DFT results

| Compound | Symmetry | System | Theory | Remark | Total magnetic moment per cell [Bohr magnetons] | Largest atomic spin magnetic moment [Bohr magnetons] |
|---|---|---|---|---|---|---|
| ZnCu2GeTe4 | I-42m | vanadium incorporated on the Zn sublattice, 1 in every 5 substituted | PBEsol | doubtful: the moment doesn't fit the electron count, so bands are partly filled on this k-mesh | 2.296 | 2.075 |